DFT results

## Cu3Zr2N2S3 [R3m], element: Cu, temperature: 600, vacancies: 4
PET-MAD corrected by r2SCAN, by classical dynamics results
remark: from a line fitted to a curved Arrhenius plot
activation energy for Cu diffusion with 4% Cu vacancies from MD with a DFT-corrected potential: 0.46 eV